Calculations on the reaction Ru(CH2CHCHCH2)(PhEt)(g) + 2 (CH3)3CNH2(g) → Ru(s) + 9 C2H4(g) + 2 HCN(g) (PhEt: ethylbenzene) with r2SCAN+rVV10//rev-vdW-DF2 (remark: this method missed its lab check, putting depositions too far uphill) yield an electronic reaction energy ΔEr of 10.25 eV, a Gibbs free energy of reaction at 200 °C and 1 bar partial pressure of each gas of 3.07 eV, a Gibbs free energy of reaction at 300 °C and 1 bar partial pressure of each gas of 1.74 eV and a Gibbs free energy of reaction at 400 °C and 1 bar partial pressure of each gas of 0.43 eV. With RPBE//rev-vdW-DF2, we obtain for NbSi₂(s) formation via NbF₅(g) + 13/2 SiH₃Cl(g) → NbSi₂(s) + 5/4 SiF₄(g) + 13/4 SiH₂Cl₂(g) + 13/2 H₂(g) (remark: this method missed its lab check, putting depositions too far uphill) an electronic reaction energy ΔEr of -2.93 eV, a Gibbs free energy of reaction at 200 °C and 1 bar partial pressure of each gas of -4.45 eV, a Gibbs free energy of reaction at 300 °C and 1 bar partial pressure of each gas of -4.74 eV and a Gibbs free energy of reaction at 400 °C and 1 bar partial pressure of each gas of -5.03 eV.